Calculated properties

GLLB-SC predicts that a nanosheet of W2MoTe6 has a computed minimum direct band gap of 1.650 eV.